{"formula": "polar tetragonal (P4mm) PbTiO₃(001) slab between the (001) faces of two short-circuited platinum electrodes", "case": "17 cation planes thick, ending in PbO, at -3% biaxial strain, fcc Pt strained to fit the film, abrupt single-domain model, at the interface that the polarization points toward", "xc": "r2SCAN+rVV10", "remark": "not checked against measurements", "density of atomic contacts across the interface between film-side Pb and electrode-side Pt [per nm²]": 7.1, "shortest distance from a film lead atom to an electrode platinum atom [angstrom]": 2.63, "average Pb–Pt contact length (Pb in the film, Pt in the electrode) [angstrom]": 2.63}